Computed values

[r2SCAN] AgAlO2 [P63/mmc], Pt substituting for Al, 12.5% Pt (remark: doubtful): total spin magnetic moment of the cell = 0.188 μ_B, largest single-site spin moment (m_max) = 0.086 μ_B
[PBEsol+D3(BJ)] HgZn3S3Te [Cm], neutral Hg vacancy, 32-atom cell (remark: doubtful): total spin magnetic moment of the cell = 0.426 μ_B, largest single-site spin moment (m_max) = 0.065 μ_B
[AM05] Al2SrTe4 [Cccm, no. 66], point defect Sb_Te (site 2 of 2), 1/24 substitution: total spin magnetic moment of the cell = 1 μ_B, largest single-site spin moment (m_max) = 0.232 μ_B
[r2SCAN] K4NaAt5 [R-3m], neutral K vacancy (site 2 of 2), 30-atom cell: total spin magnetic moment of the cell = 0.911 μ_B, largest single-site spin moment (m_max) = 0.096 μ_B
[r2SCAN] behoite (BeH2O2), point defect P_O (site 2 of 2), 1/16 substitution (remark: doubtful: the cell isn't fully relaxed): total spin magnetic moment of the cell = 1 μ_B, largest single-site spin moment (m_max) = 0.115 μ_B
[PBEsol+SOC] epsilon-indium monoselenide [P-6m2, no. 187], point defect Mo_In (site 2 of 2), 1/16 substitution: total spin magnetic moment of the cell = 1.057 μ_B, largest single-site spin moment (m_max) = 0.889 μ_B, largest magnitude of the atomic orbital moment μL = 0.017 μ_B
[r2SCAN] β-gallium(II) sulfide [P63/mmc, no. 194], point defect Re_Ga, 1/16 substitution (remark: doubtful: the moment doesn't fit the electron count, so bands are partly filled on this k-mesh): total spin magnetic moment of the cell = 1.125 μ_B, largest single-site spin moment (m_max) = 0.817 μ_B
[LDA] As2Ga2InP [P3m1, no. 156], point defect V_In× (site 1 of 2), calculated in a cell of 36 atoms (remark: doubtful): total spin magnetic moment of the cell = 0.000 μ_B, largest single-site spin moment (m_max) = 0.000 μ_B
[PBEsol] BaRuO4F [C2/m], N substituting for O (site 3 of 3), 1 in 16: total spin magnetic moment of the cell = 3 μ_B, largest single-site spin moment (m_max) = 0.401 μ_B
[BLYP] Ca3Co2O6 [R-3c, no. 167], point defect Ir_Co (site 1 of 2), 1/8 substitution: total spin magnetic moment of the cell = 12 μ_B, largest single-site spin moment (m_max) = 2.693 μ_B
[PBEsol] Br2HgO2Sr2 [C2/m, no. 12], point defect In_Hg, 1/4 substitution: total spin magnetic moment of the cell = 0.926 μ_B, largest single-site spin moment (m_max) = 0.175 μ_B
[LDA] AsLiMn [P4/nmm, no. 129], point defect V_As×, calculated in a cell of 24 atoms (remark: doubtful: a missing or small moment may come from starting with too little spin, or none): total spin magnetic moment of the cell = 0.000 μ_B
[BEEF-vdW] barium cadmium pyrophosphate (BaCdP2O7) [P-1, no. 2], point defect F_O (site 2 of 7), 1/28 substitution: total spin magnetic moment of the cell = 1 μ_B, largest single-site spin moment (m_max) = 0.210 μ_B
[HSE06] Al6As5Sb [R3], Sn substituting for Sb, 1 in 4 (remark: doubtful): total spin magnetic moment of the cell = 0.500 μ_B, largest single-site spin moment (m_max) = 0.103 μ_B
[HSE06] Cd4CsP3 [P4/mmm, no. 123], point defect Ge_P (4-fold site), 1/12 substitution (remark: doubtful): total spin magnetic moment of the cell = 1 μ_B
[PBEsol] BiCl6Cs2Li [Fm-3m, no. 225], point defect Zr_Bi, 1/4 substitution: total spin magnetic moment of the cell = 0.957 μ_B, largest single-site spin moment (m_max) = 0.564 μ_B
[r²SCAN-L] zinc silicate (Zn2SiO4) [I-42d, no. 122], point defect Na_Si, 1/6 substitution: total spin magnetic moment of the cell = 3 μ_B, largest single-site spin moment (m_max) = 0.502 μ_B
[vdW-DF2] AgCd2AlS4 [I-42m], Hg substituting for Al, 1 in 4 (remark: doubtful: the moment doesn't fit the electron count, so bands are partly filled on this k-mesh): total spin magnetic moment of the cell = 0.574 μ_B, largest single-site spin moment (m_max) = 0.055 μ_B
[PBEsol] Ge2N4Zr [Cc, no. 9], substitutional vanadium on the zirconium site, 1/4 substitution: total spin magnetic moment of the cell = 0.987 μ_B, largest single-site spin moment (m_max) = 0.671 μ_B
[HSE06] FeIn8La2 [P4/mmm, no. 123], point defect K_La, 1/8 substitution (remark: not the ground state; doubtful): total spin magnetic moment of the cell = 11.59 μ_B
[PBEsol] Pb2SnSTe2 [P3m1], Cl substituting for Te (next to 6 Pb), 1 in 8 (remark: doubtful: the moment doesn't fit the electron count, so bands are partly filled on this k-mesh): total spin magnetic moment of the cell = 0.529 μ_B, largest single-site spin moment (m_max) = 0.024 μ_B
[r²SCAN+rVV10] Cl4F2PdRb2 [C2/m, no. 12], point defect Co_Pd, 1/4 substitution: total spin magnetic moment of the cell = 3 μ_B, largest single-site spin moment (m_max) = 2.550 μ_B
[PBEsol] In3PSb2 [P3m1, no. 156], point defect Sn_P (site 2 of 2), 1/6 substitution (remark: doubtful: the moment doesn't fit the electron count, so bands are partly filled on this k-mesh): total spin magnetic moment of the cell = 0.758 μ_B, largest single-site spin moment (m_max) = 0.076 μ_B
[LDA] H6KRhSr [F-43m, no. 216], point defect V_Rh×, calculated in a cell of 36 atoms (remark: doubtful): total spin magnetic moment of the cell = 0.000 μ_B, largest single-site spin moment (m_max) = 0.000 μ_B
[r2SCAN] Ag2In2SeTe3 [C2, no. 5], point defect Bi_Te (site 1 of 2), 1/12 substitution: total spin magnetic moment of the cell = 1 μ_B, largest single-site spin moment (m_max) = 0.306 μ_B
[HSE06] SnSe, Sb substituting for Sn in a sheet, 1 in 18 (remark: doubtful): total spin magnetic moment of the cell = 1 μ_B, largest single-site spin moment (m_max) = 0.252 μ_B
[PBEsol] wurtzite MgSe [P63mc], Ir substituting for Mg, 4.17% Ir: total spin magnetic moment of the cell = 3 μ_B, largest single-site spin moment (m_max) = 1.487 μ_B
[HLE17] pyrope (Al2Mg3O12Si3), point defect Al_Si×, calculated in a cell of 80 atoms: total spin magnetic moment of the cell = 0.999 μ_B, largest single-site spin moment (m_max) = 0.113 μ_B
[r²SCAN+rVV10] Cl6HOs [C2/m, no. 12], point defect Tc_Os, 1/4 substitution: total spin magnetic moment of the cell = 1 μ_B, largest single-site spin moment (m_max) = 1.660 μ_B
[r2SCAN] spinel zinc gallate [Fd-3m, no. 227], point defect Co_Zn, 1/4 substitution: total spin magnetic moment of the cell = 3 μ_B, largest single-site spin moment (m_max) = 2.543 μ_B
[PBEsol] cubic strontium titanium oxide [Pm-3m, no. 221], point defect Zr_Sr, 25% Zr-doped (remark: doubtful: the cells may differ in a second way, such as a distortion that only some of them made, so their differences needn't come from the stated change): total spin magnetic moment of the cell = 1.908 μ_B, largest single-site spin moment (m_max) = 0.324 μ_B
[r²SCAN+rVV10] La2NiO6Pt [P21/c, no. 14], point defect V_O× (site 3 of 3), calculated in a cell of 40 atoms: total spin magnetic moment of the cell = 8 μ_B, largest single-site spin moment (m_max) = 1.620 μ_B